DFT results

| Compound | Case | Theory | Remark | Result |
|---|---|---|---|---|
| one Si atom on free-standing monolayer h-BN, four-atom hole around one N (that N and its three neighbours removed) | where it lands | r2SCAN+rVV10 | bonds of the sheet break open | μ$_{anti}$,max (PAW sphere) 0.60 Bohr magnetons; m$_{max}$ in the PAW sphere 0.60 Bohr magnetons |
| single argon atom on a suspended single-layer 1H-MoSe$_2$ membrane with one selenium atom missing from its upper side | at the transition state for passing through | HSE06-D3(BJ) on r2SCAN+rVV10 geometries | bonds of the sheet break open; new bonds form within the sheet | μ$_{anti}$,max (PAW sphere) 1.05 Bohr magnetons; m$_{max}$ in the PAW sphere 1.05 Bohr magnetons; calculated occupied–unoccupied gap at the Brillouin-zone centre (80-atom periodic sheet) 1.00 eV |